{"formula": "(NH4)2HPO4", "sg": "P21/c", "xc": "r2SCAN+rVV10", "energy offset between the first and second valence bands [eV]": 0.00}
{"formula": "BaV2F12", "sg": "C2", "xc": "r2SCAN+rVV10", "conduction-band effective mass along b [m₀]": 27, "effective electron mass in the a direction [m₀]": 35}